Computed values

## BaNiCu2 (R-3m)
optB86b-vdW results
atomic volume: 20.4 Å³ per atom

## monoclinic CdCu₂SiSeTe₃ (Cm), under uniaxial strain of -1% in the [100] direction
r²SCAN results
atomic volume: 26.4 Å³ per atom

## Mg2PSb3 (Cmc21)
r²SCANh results
atomic volume: 31.0 Å³ per atom

## orthorhombic VNb₂N₃ (Amm2)
SOGGA results
atomic volume: 9.9 Å³ per atom

## monoclinic AgBaSi₂P₃ (P2₁/m)
MACE-MPA-0 (machine-learned potential) results
atomic volume: 23.5 Å³ per atom

## hexagonal Hf₃N (P6₃22)
r²SCAN results
atomic volume: 17.4 Å³ per atom

## hexagonal Al₃Au₂Ba (P6/mmm)
PBEsol results
atomic volume: 20.7 Å³ per atom

## CuZnAs (Cmcm)
optPBE-vdW results
atomic volume: 17.2 Å³ per atom